[PET-OMat-S (machine-learned potential)] Y₃NbRu₄ [P4/mmm], point defect Co(Ru) (8-fold site), 1 of 16 replaced: substitution energy = 0.27 eV
[r2SCAN-L] Ta₅Cu₄Ge₄ [P-1], point defect Zr(Ta) (11-fold site), 1 of 10 replaced (remark: doubtful: it includes the strain energy of another functional's geometry): substitution energy = -1.05 eV
[HSE06] Tl2ZnSnSe4 [I-42m], Bi substituting for Zn, 1 in 4 (remark: doubtful: it includes the strain energy of another functional's geometry): substitution energy = 2.30 eV
[SevenNet-l3i5 (machine-learned potential)] Ca₂Ir₂O₇ [I4₁/amd], point defect N(O) (next to 2 Ir), 1 of 28 replaced: substitution energy = 2.93 eV